1. TiHf<sub>2</sub>SiO<sub>8</sub> in Pm: DFT (r2SCAN) calculated bandgap energy 2.37 eV
2. ordered In<sub>0.4</sub>Al<sub>0.6</sub>As<sub>0.8</sub>Sb<sub>0.2</sub> in R3m: MACE-MPA-0 (machine-learned potential) atomic volume 26.9 A^3/atom
3. zinc-blende BeO, -0.8% biaxial strain in the (111) plane: PBE0@PBE calculated bandgap energy 9.37 eV; vs observed: unstrained BeO (P63mc): band gap = 10.6 eV
4. TiNiAl<sub>2</sub> in P3m1: SevenNet-l3i5 (machine-learned potential) G<sub>H</sub> 22.80 GPa, VRH Young's modulus 64.14 GPa, elastic modulus C<sub>11</sub> 116.1 GPa, elastic modulus C<sub>12</sub> 98.04 GPa, elastic modulus C<sub>13</sub> 111.8 GPa, elastic modulus C<sub>33</sub> 222.4 GPa
5. rock-salt NaBr in Fm-3m, at 4.5 GPa: DFT-PBEsol direction-averaged hole mass m<sub>h</sub> (harmonic mean) 0.821 m₀
6. Pb<sub>2</sub>SnTiO<sub>6</sub> in Pmm2, -0.8% biaxial strain in the (001) plane: DFT-PBE calculated bandgap energy 1.97 eV
7. CsCdF2I in Pmmm: DFT-PBE direction-averaged hole mass m<sub>h</sub> (harmonic mean) 0.728 m₀, G<sub>H</sub> 11.00 GPa, VRH Young's modulus 29.45 GPa, isotropic Poisson ratio (VRH) 0.339, polycrystalline longitudinal elastic wave velocity v<sub>l</sub> 3.033 km s⁻¹
8. ordered Ge<sub>0.75</sub>Si<sub>0.25</sub> in P3m1: PET-OMat-S (machine-learned potential) atomic volume 22.9 A^3/atom